1. AsSb [P63mc, no. 186]: LDA (VWN) (remark: doubtful: it includes the strain energy of another functional's geometry) total energy with respect to the C2/m structure 189.9 meV per atom
2. ZrGe2 (zirconium digermanide) [P6222, no. 180]: SCAN heat of formation -0.59 eV/atom
3. ScSbSTe2 [Cm, no. 8]: hybrid DFT (HSE06) calculated E_gap 0.00 eV
4. Hg4Te2SSe [Cm, no. 8], lattice fixed to that of Cd4Te2SSe: DFT (r2SCAN) calculated E_gap 0.00 eV
5. SiSe2 [C2/m]: DFT-PBEsol theoretical density 5.048 g/cm^3, mean nearest-neighbor separation 2.420 Å, lattice parameter a 17.00 Å, b 3.523 Å, c 6.161 Å, β (conventional cell) 95.71 deg; vs experiment: SiSe2 (Ibam): density 3.65 g/cm³
6. NiPt3Fe3Mn [Pmm2, no. 25]: DFT (r2SCAN) (remark: doubtful: the average over energy may be far from the value at the Fermi level itself, and can even change the other way) DOS within ~0.2 eV of E_F 0.558 states/eV per atom
7. Ga2V7O6 [C2/m, no. 12]: DFT (r2SCAN) (remark: doubtful: a missing or small moment may come from starting with too little spin, or none) cell volume per atom 10.5 Å³/atom
8. fcc platinum, under uniaxial strain of -3.6% in the [001] direction, other dimensions fixed: LAK calculated E_gap 0.00 eV; vs experiment: unstrained Pt (Fm-3m): band gap 0 eV (a metal, no gap)